Computed values

Calculations on NSnV₃ (Pm3̄m) with GAM yield an E_form of -0.31 eV per atom.
Calculations on GaN₃Sc₂ (C2/c) with DD-r2SCANH yield a calculated Eg (direct) of 2.662 eV.
With r2SCAN, we obtain for Ir₁₀TaV (C2/m) a ρ of 20.82 g cm⁻³, a mean NN distance of 2.677 Å, a length of lattice vector a of 7.711 Å, a lattice parameter b of 7.732 Å, a lattice parameter c of 6.077 Å and a β (conventional cell) of 108.5 °.
Calculations on Al₄Mg₄Mn₃Ru (Immm) with PBEsol yield an avg. distance from Mn to its 10 NNs of 2.652 Å.
With mTASK, we obtain for CrV₄ (R3̄m) ([112̄0]–[0001] shear strain: +1.5%) a density of states within about 0.2 eV of the Fermi energy of 1.241 states/eV per atom.
With rVV10, we obtain for PtS₃SeZr (Cm) (remark: without LO-TO splitting) a highest optical phonon frequency at Γ of 360 cm-1.
With PBEsol, we obtain for MgTaZn₂ (Fm3̄m) a C44 of 68.95 GPa, an orientationally averaged unscreened plasma frequency of 4.921 eV, a directionally averaged resistivity–mean free path product of 8.164 10⁻¹⁶ Ω m² and a νH of 0.365.
Calculations on Mg6PdIn2 (P-62m) with PBEsol yield an atomic volume of 20.9 Å3/atom.
With r2SCAN, we obtain for AlCuSTe (Cc) an ε(0) of 9.5.
With MACE-MPA-0 (machine-learned potential), we obtain for NbO₆Sr₂Ti (I4/m) (uniaxially strained by +2% along [110]) an E_strain of 3.657 meV atom⁻¹ and a uniaxial stress σ (positive in tension) of 4.431 GPa.
With MS0, we obtain for MoRu (Pm3̄m) an atomic volume of 14.8 Å3/atom.
Calculations on CdO₄Zn₃ (P4̄m2) with r2SCAN yield a length of lattice vector a of 3.289 Å, a lattice parameter c of 9.454 Å, a ρ of 6.047 g cm⁻³ and a mean NN distance of 2.003 Å.